Calculated properties

r2SCAN+rVV10//rev-vdW-DF2 gives oxygen-assisted abstraction Mo(CH2CHCHCH2)3* + O* → Mo(CH2CHCHCH2)2(CH2CHCCH2)* + OH* on Mo(110) precovered with 9.1 O per nm² (surface cell area 1.75 nm²) (remark: the same calculation in rev-vdW-DF2 missed its lab check on clean surfaces' barriers) an activation barrier from the separately adsorbed reactants of 1.61 eV.

r2SCAN with half a core hole predicts that an O atom (neighbours Ga at 1.85 Å (which has 4 O), Zn at 1.91 Å (4 O), Zn at 2.04 Å (4 O), Zn at 2.09 Å (4 O)) in amorphous Ga-Zn mixed oxide with a molar Ga-to-Zn ratio of 1:5 (quenched sample no. 5, free of defects, convolved with a 1 eV broadening function, energies calibrated on the observed peak of ZnO) (remark: not checked against measurements; a learned potential made the glass) has a peak cross-section of the O K-edge absorption (1st of 2 peaks) of 1.01 Mb and a peak cross-section of the O K-edge absorption (2nd of 2 peaks) of 1.38 Mb.

DFT (r2SCAN) predicts that Ga at the Σ5 (001) twist boundary in face-centred cubic Cu (Γ = 1/0.64 atoms/nm²) (remark: this method missed its lab check) has a segregation energy from a substitutional site in bulk Cu (negative if bound) (most stable site) of -0.13 eV.

r2SCAN on r2SCAN+rVV10 geometries predicts that the reaction Si-O + HCl → Si-Cl + H-O of one molecule with one Si-O bond in Si4O5N2 in non-crystalline form (for cleavage of one 1.64 Å bond chosen for its low transition- and final-state energies, with attack on Si bound to 3 O and 1 N, the leaving O bridging 2 Si at 94°) (remark: not checked against measurements; a learned potential made the glass) has an energy of the molecule beside the bond before it reacts (relative to the free gas and the empty glass) of -0.20 eV.

r2SCAN ΔSCF on r2SCAN+rVV10 geometries predicts that a C atom (in C2H3O2; bonded to 2 O and C) of reacted acetic acid (split into C2H3O2 (on Zr) and H (on O)) on hydroxylated m-ZrO2(001) at a bridging OH coverage of 7.5 nm⁻² (surface coverage 0.93 nm⁻²) (remark: not checked against measurements; other products may be lower; less sure, as electrons probably drifted into a level that the hole pulls down) has a core-level C 1s binding-energy shift (relative to C bonded to 2 O and C in gaseous AcOH) of -1.78 eV and a final-state (screening) part of the C 1s shift (relative to C bonded to 2 O and C in gaseous AcOH) of -1.75 eV.

ωB97X-D3(BJ) gives the gas-phase ligand-exchange TS for WBr5 + SiH(CH3)3 → WHBr4 + SiBr(CH3)3 (doublet reaction channel) a Si-Br distance (forming bond) of 2.60 Å and a Si-Br Mayer bond order (forming bond) of 0.53.

rev-vdW-DF2 predicts that the band of the Si-O stretch of OH bonded to Hf and Si (one mode per cell) at the reacting site after the step O-HfCl3* + HCOOH → O-HfCl2(O2CH)* + HCl (earlier: HfCl4 binds at O-H and loses Cl as HCl) on α-cristobalite SiO2(101) surface with 4.9 single silanol groups per nm² (cell area 1.6 nm²) (remark: such values missed their lab check in r2SCAN+rVV10; the product may have lower forms) has a harmonic wavenumber of 788 cm-1.

r2SCAN on r2SCAN+rVV10 geometries predicts that the adsorbed product of the step TiCl3* → TiCl2* + Cl* (earlier: TiCl4 dissociates at its bond to Cl) on bare Rh(111) (coverage 1.01 per nm²) (remark: the product may have lower forms) has a work function with the adsorbate of 4.95 eV.

DFT (r2SCAN) gives a C_{Si}-C_{Si} pair in β-N4Si3 (net spin moment: 1 μB for charge +1, 0 μB for charge 0, metastable defect configuration for charge +1) (remark: the pair isn't bound at some charges; such energies were too low in their lab check) a vertical emission energy if radiative (electron capture at charge +1) of 4.07 eV and a vertical photoionization energy (hole release from charge +1) of 0.91 eV.

DFT (PBEsol) predicts that a single Nb adatom at a close-packed step on the Ta(110) surface (remark: the same calculation in r2SCAN+rVV10 missed its lab check on metal adatoms) has an adsorption energy at the step's foot, from the free atom (negative if bound) of -7.600 eV.

PBEsol on HSE06 geometries predicts that Hf on Al's site next to Sc on Al's site in wurtzite AlN in P63mc (charge -1, spin 1, about Cs symmetry, nucleus: Al with 4 N at 1.88 to 1.90 Å, 5.39 Å from the atom with the most spin, mean of 2 alike) has a quadrupole coupling eQVzz/h of ²⁷Al of 1.82 MHz and a net spin on the atom (in its Voronoi cell) of 0.003 electrons.

hybrid DFT (HSE06) gives the As_Ga substitutional defect near the Al2O3/In0.5Ga0.5As(110) interface (5.0 Å into the In0.5Ga0.5As from interface 2, the lower (110) face of In0.5Ga0.5As against Al2O3, at a site bonded to 4 As, Fermi level at the VBM of In0.5Ga0.5As, against grey As and α-Ga) (remark: one site in one model; a hybrid's energy for a metal is a doubtful reference; not checked against measurements) a formation energy (charge +2) of 1.73 eV, a formation energy (charge +1) of 1.84 eV and a formation energy (charge 0) of 2.25 eV.